Calculated properties

Task: estimate the SevenNet-l3i5 (machine-learned potential) result for Mg4SiGe in P4/mmm.
Answer: single-crystal elastic constant C44 24.45 GPa, Voigt-Reuss-Hill Poisson ratio ν_VRH 0.311, longitudinal wave velocity of the polycrystalline aggregate 5.937 km s⁻¹, polycrystalline transverse sound velocity 3.112 km s⁻¹ and Debye characteristic temperature from elastic data 371.7 K